First-principles data

When one CO molecule in organosilicate glass (SiCOH) with one methyl group to each Si (modelled as Si22C22O33H66) (at one cell's bottleneck, centred 1.36 Å from the nearest atom of the undisturbed glass, closest contact C to H 2.55 Å, at the transition state) is calculated with r2SCAN+rVV10 (remark: the glass is a bond-switching model; a lower path may be missing; the top is approximate, as no saddle converged), the highest harmonic vibrational wavenumber of the guest in the rigid glass is 2180 cm-1, the 2nd highest harmonic frequency of the guest (host atoms fixed) is 150 cm-1, the 3rd highest harmonic vibrational wavenumber of the guest in the rigid glass is 140 cm-1, the 4th highest harmonic eigenfrequency of the guest with the glass immobilised is 130 cm-1 and the 5th highest harmonic eigenfrequency of the guest with the glass immobilised is 100 cm-1.
When one NH3 molecule in low-density amorphous SiO2 (most stable site in a single supercell, center 2.45 Å from the nearest unperturbed host atom, shortest guest–host distance d(N–Si) = 2.00 Å, static) is calculated with r2SCAN+rVV10 (remark: the glass is a bond-switching model), the highest harmonic vibrational wavenumber of the guest in the rigid glass is 3530 cm-1, the 2nd highest harmonic frequency of the guest (host atoms fixed) is 3520 cm-1, the 3rd highest harmonic vibrational wavenumber of the guest in the rigid glass is 3420 cm-1, the 4th highest harmonic eigenfrequency of the guest with the glass immobilised is 1630 cm-1, the 5th highest harmonic eigenfrequency of the guest with the glass immobilised is 1630 cm-1 and the 6th highest harmonic eigenfrequency of the guest with the glass immobilised is 1310 cm-1.